{"compound": "CsSmZnTe₃", "space_group": "Cmcm", "method": "r2SCAN+rVV10", "remark": "4f moments left out", "net magnetic moment [μB per atom]": 0.00}
{"compound": "LiGdCu₂Sb₂", "space_group": "P3m1", "method": "r2SCAN", "remark": "the magnetic order is undecided", "net magnetic moment [μB per atom]": 0.00}
{"compound": "ordered MgSe₀.₅S₀.₅", "space_group": "R3̄m", "method": "r2SCAN+rVV10", "net magnetic moment [μB per atom]": 0.00}
{"compound": "ScCu₄Al", "space_group": "Cmmm", "method": "r2SCAN", "net magnetic moment [μB per atom]": 0.00}